DFT results

## P1 S3 Tl3 (space group No. 160)
DFT (PBEsol) results
bulk modulus: 26 GPa

## CdZn4S4Se (space group Imm2)
DFT (PBEsol) results
bulk modulus: 72 GPa

## Ba1 I6 Sn2 (space group No. 166)
rVV10 results
bulk modulus: 16 GPa

## As4 Ba2 Mn1 O2 Ti3 (space group No. 69)
PET-OMat-S (machine-learned potential) results
bulk modulus: 61 GPa

## ordered SrPdAuSi₁.₅Ge₀.₅ (space group No. 5)
DFT (PBEsol) results
bulk modulus: 98 GPa

## RbTlBa2Cl6 (space group R3)
PET-OMAD-S (machine-learned potential) results
bulk modulus: 18 GPa

## Cs5 F4 I1 (space group No. 12)
PET-MAD-S 1.6 (machine-learned potential) results
bulk modulus: 12 GPa

## Cs1 In1 S2 (space group No. 166)
DFT (PBEsol) results
bulk modulus: 46 GPa

## Mn1 Ni1 Y1 Zn1 (space group No. 160)
SevenNet-l3i5 (machine-learned potential) results
remark: doubtful: it relaxed to a cell whose proportions differ from the given one's by over 8%
bulk modulus: 90 GPa

## NbV3Au4 (space group I4/mmm)
PET-OMat-S (machine-learned potential) results
bulk modulus: 146 GPa

## Bi2 Sc1 Ti2 Zr1 (space group No. 107)
HSE06 hybrid DFT results
bulk modulus: 103 GPa

## ordered Mg₀.₅Zn₀.₅Ti (space group No. 99)
MACE-MPA-0 (machine-learned potential) results
remark: doubtful: it relaxed to a cell whose proportions differ from the given one's by over 8%
bulk modulus: 80 GPa

## Ag1 Cu1 (space group No. 141)
DFT (PBEsol) results
bulk modulus: 138 GPa

## Al2 Fe2 In1 Mn1 (space group No. 139)
DFT (PBEsol) results
bulk modulus: 130 GPa

## HfZrCo2As2 (space group P-4m2)
BEEF-vdW results
bulk modulus: 150 GPa

## Au2 Y3 (space group No. 65)
PET-OMAD-S (machine-learned potential) results
bulk modulus: 61 GPa

## C1 Ga1 Nb1 Ti1 (space group No. 186)
PET-MAD-S 1.6 (machine-learned potential) results
bulk modulus: 158 GPa

## Hf1 Si7 (space group No. 225)
HSE06 hybrid DFT results
bulk modulus: 109 GPa

## Ba2SrCaTe4 (space group I4/mmm)
DFT-LDA results
bulk modulus: 39 GPa

## Cr6 S1 (space group No. 162)
PET-MAD-S 1.6 (machine-learned potential) results
bulk modulus: 206 GPa

## ordered Cd₀.₆Zn₀.₄Se₀.₂Te₀.₈ (space group No. 119)
SG4 results
bulk modulus: 46 GPa

## Nb4 Sc1 Ta3 (space group No. 123)
DFT (PBEsol) results
bulk modulus: 163 GPa

## F6 Na3 Zn1 (space group No. 12)
r2SCAN meta-GGA results
bulk modulus: 52 GPa

## ordered Ge₀.₅Sn₀.₅Pb₂C₂ (space group No. 82)
DFT (PBEsol) results
bulk modulus: 84 GPa